* bare W(110), one impact of a neutral 5 eV F atom, incident along the normal, on a line that passes 0.87 Å from W at the top and 0.84 Å from W 2.1 Å below the top, slab at 0 K, depths below the host's highest atom, negative above it: r2SCAN molecular dynamics (remark: one trajectory, not a mean) distance from the projectile to its nearest atom (at 1.1 fs) 3.13 Å, distance from the projectile to its nearest atom (at 8.3 fs) 2.53 Å, distance from the projectile to its nearest atom (at 15 fs) 1.93 Å, distance from the projectile to its nearest atom (at 22.4 fs) 1.46 Å, distance from the projectile to its nearest atom (at 23.7 fs) 1.47 Å, distance from the projectile to its nearest atom (at 32 fs) 2.03 Å
* bare m-HfO2(-111) surface, one impact of a neutral 5 eV H atom, perpendicular impact on a slab at 0 K, lateral offsets of 0.80 Å from O lying 1.2 Å below the uppermost host atom and 1.59 Å from Hf lying 1.2 Å below it, depth negative above that atom: r2SCAN molecular dynamics (remark: one trajectory, not a mean) distance from the projectile to its nearest atom (at 0.3 fs) 3.15 Å, distance from the projectile to its nearest atom (at 2.3 fs) 2.76 Å, distance from the projectile to its nearest atom (at 4.3 fs) 2.22 Å, distance from the projectile to its nearest atom (at 6.3 fs) 1.65 Å, distance from the projectile to its nearest atom (at 8.5 fs) 1.16 Å, distance from the projectile to its nearest atom (at 11.7 fs) 0.92 Å
* initially bare TiN(100), after 5.6 exchanges per nm² of N for O, one impact of a neutral 25 eV Ar atom, perpendicular incidence, aimed at a spot 0.1 Å from the uppermost Ti, trajectory missing an Ti 0.2 Å below the top by 0.10 Å and an N at the top by 1.94 Å, substrate temperature 0 K, depths below the highest host atom, negative above it: r2SCAN molecular dynamics (remark: one trajectory, not a mean) distance from the projectile to its nearest atom (at 44.9 fs) 2.61 Å, distance from the projectile to its nearest atom (at 63.5 fs) 3.11 Å, distance from the projectile to its nearest atom (at 81.6 fs) 3.41 Å, distance from the projectile to its nearest atom (at 98.6 fs) 3.76 Å, distance from the projectile to its nearest atom (at 114.1 fs) 3.99 Å, distance from the projectile to its nearest atom (at 130.9 fs) 4.28 Å
* Si(100)-(2×1), with one F on each dimer atom, one impact of a neutral 35 eV Ar atom, incident along the normal, aimed at a point 0.1 Å from the highest atom, which is F, on a line that passes 0.11 Å from F 1.5 Å above the top and 0.60 Å from Si at the top, slab at 0 K, depths below the host's highest atom, negative above it: r2SCAN molecular dynamics (remark: one trajectory, not a mean) distance from the projectile to its nearest atom (at 66.1 fs) 3.20 Å, distance from the projectile to its nearest atom (at 105 fs) 2.83 Å, distance from the projectile to its nearest atom (at 188.7 fs) 3.06 Å, distance from the projectile to its nearest atom (at 272.4 fs) 3.11 Å, distance from the projectile to its nearest atom (at 353.4 fs) 2.62 Å, distance from the projectile to its nearest atom (at 437.4 fs) 3.42 Å